| formula | space group | functional | density [g/cm³] | mean distance to the nearest neighbour [Å] | lattice constant a [Å] | lattice constant c [Å] | mean distance from the S site to its first shell of neighbours [Å] | measured |
|---|---|---|---|---|---|---|---|---|
| ZnLiNaS2 | P3m1, trigonal | r²SCAN | 2.923 | 2.438 | 3.941 | 6.735 | 2.372 | ZnLiNaS2 (P-3m1): density = 2.885 g/cm³ (calculated from X-ray cell) |